Simulation summary

When the reaction O-GaCl2* + Sb(SiMe3)3 → O-GaCl(Sb(SiMe3)2)* + SiMe3Cl (ligand swap with a co-reactant; following O-H* + GaCl3 → O-GaCl2* + HCl; the grafted Ga is bonded to one O and one OH of the surface) on SiO2(101) surface (α-cristobalite) bearing 4.9 OH/nm² as single silanols (1.63 nm² cell) is calculated with rev-vdW-DF2//r2SCAN+rVV10 (remark: not checked against measurements), the ΔE_ads before reaction (negative if bound) is -1.37 eV, the E_rxn (separated products vs. separated reactants) is -0.65 eV, the E(separated products, best site found) − E(separated reactants) is -1.02 eV, the reaction energy from separated reactants to adsorbed products, before desorption is -1.24 eV and the desorption energy E_des (gaseous product) is 0.59 eV.
We ran RPBE//r2SCAN+rVV10 on the ligand transfer F* + Hacac → acac* + HF, which hands acac to a top Al atom (originally bonded to 3 N and 3 F) on AlN(0001):F (3 F per 4 top Al) (1.33 nm² cell) (remark: not checked against measurements; the polar slab has an unscreened field) and found that its adsorption energy of the reactant in the initial state, negative when bound is -1.90 eV, its reaction energy from the separated reactants to the adsorbed products, before desorption is -1.83 eV and its energy of reaction from isolated reactants to desorbed products, with the surface in its most stable structure found is -1.07 eV.
When the etch step (*Si)(*SiH)Si(OH)2 + HF(g) → (*SiH)SiF(OH)2 + *SiH (HF breaking the Si-Si back bond; once the site has reacted with 1 H2O) on H/Si(110) at a coverage of one H on every top-layer Si atom (1.25 nm² cell) is calculated with HSE06-D3(BJ)//r2SCAN+rVV10 with a ωB97M-V cluster correction (remark: not checked against measurements), the energy of adsorption before reaction (negative = favourable) is -0.50 eV and the E(product) − E(separated reactants) is -2.08 eV.
When the reaction SiH2Cl2 → SiH2Cl* + Cl* (dissociative adsorption) on bare wurtzite ZnO(10-10) (1.34 nm² cell) is calculated with HSE06-D3(BJ)//r2SCAN+rVV10 (remark: not checked against measurements; includes a rearrangement of the surface), the pre-reaction adsorption energy (negative = energetically favorable) is -2.89 eV.